Computed values

We ran LAK on r²SCAN geometries on a Ga atom (bonded to 5 O; 2.99 Å from the defect) at an O vacancy holding two H (charge 0; as two H on metals; the missing O was bonded to 2 In, 1 Ga and 1 Zn; nearest metals Ga at 2.1 Å, In at 2.2 Å, Zn at 2.3 Å, In at 2.5 Å and Zn at 3.2 Å) in InGaZnO4 in the amorphous phase (remark: such values missed their lab check; a learned potential made the glass) and found that its quadrupole interaction constant C_Q of the ⁷¹Ga nucleus is -17.4 MHz.